SG4 predicts that a (110)-oriented Ca2MgAu surface (P4/mmm, no. 123) (10.2 Å slab) has a WF of 2.76 eV.
MACE-MPA-0 (machine-learned potential) gives Mn incorporated on the Cr sublattice (Mn_{Cr}) in CrPt6In (P4/mmm, no. 123) (1 out of 4) an energy of substitution of -0.47 eV.
optB88-vdW gives a (100)-oriented silicon disulfide surface (Pna21, no. 33) (11.7 Å slab) (remark: doubtful: it includes the strain energy of another functional's geometry) a surface energy of 0.80 J/m^2.
DFT-r2SCAN predicts that Cl incorporated on the O sublattice (Cl_{O}) (3-fold site) in strontium pyrotantalate (C2/m, no. 12) (1 out of 21) has a total spin moment per cell of 1 μ_B.